DFT results

r2SCAN gives W2PN(0001) (space group P-6m2) a workfunction of 5.5 eV. r²SCAN, quasi-harmonic to first order gives CoMn3TaSc (space group P213) a mean linear thermal expansion coefficient at 300 K from r2SCAN of 10.5 ×10⁻⁶ K⁻¹, a mean linear CTE (300–1000 K, r2SCAN) of 11.1 ×10⁻⁶ K⁻¹, a thermodynamic Gruneisen parameter γth at T = 300 K from the r2SCAN meta-GGA of 1.26 and a thermal pressure coefficient αK_T at 300 K calculated with r²SCAN of 3.27 MPa/K. r2SCAN gives Be3Ni2Si (space group R-3m) an intrinsic resistivity at 300 K of 11 μΩ-cm. HSE06, with r²SCAN's spin-orbit correction gives Ga2SrSi2As2 (space group R-3m) (wavelength: 850, thickness: 1000, diameter: 20, bias: 1, gap: HSE06, bands: hse06) a computed band gap energy Eg of the photodiode material of 0.67 eV. r2SCAN gives IrRh8Ru2V (space group I4/mmm) a magnetic moment per atom of 0.0 μB per atom. r2SCAN gives GaLuO3 (space group R-3c) a V/N of 13 Å^3/atom. PBEsol predicts that PdBa2(100) (space group P4/mmm) has a surface energy σ of 0.5 J/m2. r²SCAN+rVV10 gives InZnCdOF5 (space group Cmmm) a shear modulus μ of 31 GPa and an E of 86 GPa.